At the PBEsol+DMFT level, the point defect Al_B (site 1 of 2) in Ta2CrB6 (P6/mmm) (sublattice concentration 1/24) shows a maximum long-time d-shell magnetic moment in the paramagnetic phase of 1.538 Bohr magnetons and a maximum instantaneous local moment of a d shell of 2.393 Bohr magnetons.
At the DFT-PBEsol level, Cu2CdGeS3Te (Cm) (remark: without LO-TO splitting) shows a highest phonon wavenumber at q = 0 (without LO–TO splitting) of 350 cm^-1.
At the DFT (r2SCAN) level, Sn3Si2GeN8 (Cm) (remark: doubtful: two programs disagree under PBEsol) shows a formation energy per atom of -0.15 eV atom⁻¹.
According to DFT-PBEsol, a neutral Ar interstitial in Zr2Mo3Si4 (P21/c) (36-atom cell) has a DOS near EF (about ±0.4 eV) of 0.555 states/eV per atom.
At the DFT (r2SCAN) level, the Ba2GaSe(001) surface (Cmcm) (9.1 Å thick) shows a DOS near EF (about ±0.2 eV) of 0.345 states/eV per atom.
At the DFT (r2SCAN) level, the (110) surface of BiO2 (C2/c) (10.7 Å film) shows a specific surface energy of 1.03 J m-2.
According to r2SCAN+SOC, the (100) surface of MgHfZn (P4/nmm) (9.6 Å film) (remark: doubtful: it includes the strain energy of another functional's geometry) has a specific surface energy of 1.46 J m-2.
At the r2SCAN+SOC level, the (110) surface of AgSn4Sb5 (I4/mmm) (12.0 Å film) (remark: doubtful) shows a DOS near EF (about ±0.2 eV) of 0.423 states/eV per atom.
According to DFT (r2SCAN), the (010) facet of YNbO4 (yttrium niobate) (P2/c) (5.4 Å thick) has an ionisation energy of 7.33 eV.
At the hybrid DFT (HSE06) level, the point defect Au_Pd in BaPdRhGe2 (I-4m2) (sublattice concentration 1/5) shows a DOS near EF (about ±0.4 eV) of 0.513 states/eV per atom.
According to DFT (r2SCAN), In8Al4P6SbAs5 (Cm) has a density ρ of 4.604 g/cm³, an average nearest-neighbor distance ⟨dNN⟩ of 2.496 Å, a cell parameter a of 41.57 Å, a b-axis length of 4.174 Å, a lattice constant c of 7.211 Å and a cell angle beta (conventional cell) of 99.90 °.
At the DFT-PBEsol level, ordered InTe0.5S0.5 (Pmn2_1) shows a cell parameter a of 4.194 Å, a b-axis length of 4.688 Å and a lattice constant c of 11.13 Å.
According to hybrid DFT (HSE06), a (0001) film of YbAl2Ge2 (thickness ≈ 14 Å, Cd substituted for the outermost Al) (remark: doubtful) has a DOS near EF (about ±0.2 eV) of 0.370 states/eV per atom.
According to hybrid DFT (HSE06), CeRuAsO (P4/nmm) has a theoretical Eg of 0.00 eV.
At the DFT (r2SCAN) level, the point defect Cd_Al (site 3 of 6) in ordered AlAs0.75Sb0.25 (Cm) (sublattice concentration 1/24) shows a cell parameter a of 13.50 Å, a b-axis length of 8.217 Å, a lattice constant c of 9.786 Å, an average distance from the dopant site to its 4 nearest neighbors of 2.656 Å and an atomic volume change ΔΩ/Ω0 of 0.798 %.
According to DFT (r2SCAN), the ordered Cd0.8Hg0.2S0.6Se0.4(100) surface (Imm2) (8.4 Å thick) has a CBM depth below vacuum of 4.37 eV.
According to DFT-PBEsol, Nb5Bi (Cmmm) has a DOS near EF (about ±0.2 eV) of 0.853 states/eV per atom.
At the DFT-PBEsol level, the ordered SnS0.2Se0.8(100) surface (C2/m) (12.1 Å thick) shows a CBM depth below vacuum of 4.16 eV.
According to BEEF-vdW, the (100) surface of Rb2VCl3F (Immm) (10.5 Å film) (remark: not the ground state) has a CBM depth below vacuum of 2.40 eV.
According to DFT (r2SCAN), TiTa2NbC4 (R3m) has a DOS near EF (about ±0.4 eV) of 0.306 states/eV per atom.
According to DFT-PBEsol, Li substituting for Cu (4-fold site) in Cu4O3 (I41/amd) (1 in 16) (remark: doubtful: it relaxed to a cell whose proportions differ from the given one's by over 8%) has a ΔE_sub of -2.45 eV.
At the r2SCAN+rVV10 level, the point defect Fe_Co in CoSnF6 (R-3) (sublattice concentration 1/4) shows a total spin magnetic moment of the cell of 13 Bohr magnetons and a maximum site-projected spin moment of 3.639 Bohr magnetons.
According to DFT-PBEsol, W4Rh5Zn (P4/mmm) has a lowest optical phonon frequency at Γ (imaginary shown as negative) of 55.14 cm^-1.
At the AM05 level, the point defect Sb_Pd in MoSi2-type Ti2Pd (I4/mmm) (sublattice concentration 1/9) shows a DOS near EF (about ±0.4 eV) of 0.895 states/eV per atom.